DFT results

[DFT (r2SCAN)] added boron atom in amorphous Ru₅₀Ta₅₀, in one cell, at the highest saddle of the easiest endless path, with nearby atoms Ru 2.02, Ru 2.09, Ta 2.24, Ta 2.26, Ta 2.28, Ta 2.74, Ta 2.84 Å away (remark: a learned potential made the glass; no mode is imaginary here, as the unstable one also moves the host): boron vibrational wavenumber in the fixed host (lowest of three modes) = 281 1/cm, frequency of the second-lowest of the three boron vibrational modes with the host held fixed = 616 1/cm, highest of the three local vibrational mode (LVM) frequencies of B in the frozen host = 719 1/cm